DFT results

bare Cu2O(111), ordered monolayer of the amine C12H27N (R-NH2 → RNH2*, R = dodecyl) | rev-vdW-DF2 (remark: this kind of calculation missed its lab check; a non-stoichiometric surface may be more stable; at one density or more, not every molecule is bonded to the surface; at one density or more, includes a rearrangement of the surface) | packing density with the lower energy per molecule (3.23 vs. 4.84): 3.23 molecules/nm²
(0001)-oriented α-Al₂O₃ with a hydroxylated surface (15.3 bridging OH sites/nm²), ordered monolayer of the silanetriol C11H26O3Si (O-H* + R-Si(OH)3 → O-Si(OH)2R* + H2O, R = undecyl) | rev-vdW-DF2 (remark: this kind of calculation missed its lab check; the silanes aren't cross-linked) | packing density with the lower energy per molecule (3.41 vs. 5.11): 3.41 molecules/nm²